Simulation summary

Crystal, Space group, System, Theory, Result
SnCs5P3, P21/c, temperature: 300, Boltzmann equation in r2SCAN, "r2SCAN direction-averaged lattice thermal conductivity κL at 300 K 0.22 W m⁻¹ K⁻¹; lowest directional κL at 300 K (r2SCAN, phonon BTE) 0.20 W m⁻¹ K⁻¹; ratio of κL in the most conductive direction to that in the least conductive at 300 K (Boltzmann transport, r²SCAN) 1.17; mean ratio of phonon line width to phonon frequency at 300 K (DFT-BTE, r2SCAN) 6.30 %; fractional contribution of intermode tunnelling to κph at T = 300 K from the phonon Boltzmann equation in r2SCAN 59.00 %"
ScHoS3(100) surface, Pnma, -, DFT-r2SCAN, E_surf 0.87 J m-2